Calculated properties

a phosphorus adatom on cobalt (0001) was studied in RPBE, where its distance to the nearest Co atom (at its lowest site) equals 2.19 Å, its height above the clean surface's outermost atom (at its lowest site) equals 1.62 Å, its Bader charge (at its lowest site) equals -0.29 e, its magnitude of its Hirshfeld spin moment (at its lowest site) equals 0.09 μB and its energy in the hcp hollow less that in the fcc hollow equals -0.063 eV.